Calculated properties

r²SCAN run on CsCa(CO3)F (P-62m) finished: CBM effective mass = 0.58 mₑ
r2SCAN+rVV10 run on Ba₂SeF₂ (I4/mmm) finished: CBM effective mass = 0.92 mₑ
r2SCAN+rVV10 run on Na₂USnTe₄ (P2/m) finished: CBM effective mass = 4.20 mₑ
r2SCAN+rVV10 run on Ca₅PbBr₁₂ (C2/m) finished: CBM effective mass = 1.50 mₑ
r2SCAN+rVV10 run on Y(SH)₂I (P2₁/m) finished: CBM effective mass = 0.77 mₑ
r²SCAN run on Ag₇S₂BrCl₂ (Imm2) finished: CBM effective mass = 0.30 mₑ
r²SCAN run on LiUNbO₆ (P2₁/c) finished: CBM effective mass = 1.80 mₑ
r²SCAN run on Sc₂OSe₂ (Ibam) finished: CBM effective mass = 0.53 mₑ
r2SCAN+rVV10 run on Rb₂RuBr₆ (Fm3̄m) finished: CBM effective mass = 2.10 mₑ
r2SCAN+rVV10 run on C₉H₅BrO₂ (P2₁) finished: CBM effective mass = 3.50 mₑ
r2SCAN+U+rVV10 run on Rb₂TlMn₂Cl₇ (I4/mmm) finished: CBM effective mass = 3.20 mₑ
r2SCAN+U run on RbK₃Mn₂F₁₂ (P4̄m2) finished: CBM effective mass = 5.90 mₑ